Simulation summary

1. bismuth ad-atom on a free-standing GaS sheet one layer thick: HSE06 (remark: such sites, shapes and spins missed their lab check) h_Bi above the outer atomic plane (q = +1) 2.46 Å, Bader net charge on bismuth in charge state +1 0.63 e, total spin magnetization for charge state 0 3 μB, dNN(Bi–S), q = 0 4.32 Å, h_Bi above the outer atomic plane (q = 0) 3.78 Å, Bader net charge on bismuth in charge state 0 0.02 e